In2PSb in R3m by PET-OMAD-S (machine-learned potential) (remark: without LO-TO splitting) → highest phonon wavenumber at q = 0 (without LO–TO splitting) 292 cm⁻¹